Compound & System & Functional & Shortest indium–selenium distance [angstrom] \\
\hline
single In atom on unsupported 1H-phase WSe2 monolayer with a W vacancy and three of the Se atoms bonded to it also missing, cut from the upper face & at the site where it settles coming from above & r2SCAN+rVV10 & 3.24 \\